α-Al$_{2}$O$_{3}$, nearest-neighbor $\mathrm{Ga_{Al}}$–$\mathrm{V_{Al}}$ pair, charge -1, spin 1, about C1 symmetry, nucleus: O with 3 Al at 1.87 to 1.99 Å, 7.0 Å from the atom with the most spin
functional: DD-PBE0 on HSE06 geometries
isotropic ¹⁷O hyperfine coupling a: -29.8 MHz
axial ¹⁷O hyperfine coupling b (A∥ = a + 2b): -64.7 MHz
quadrupole coupling eQVzz/h of ¹⁷O: -13.9 MHz
net spin on the atom (in its Voronoi cell): 0.840 electrons

a-In-Ga-Zn-O (In:Ga:Zn = 10:1:1) containing an H_i defect
functional: HSE06 + transition-state theory with r2SCAN prefactors
remark: a learned potential made the glass; the activation energy is too high, to judge by measurements
standard deviation over samples of the activation energy of the defect's diffusivity (charge +1, 100 to 400 °C): 0.16 eV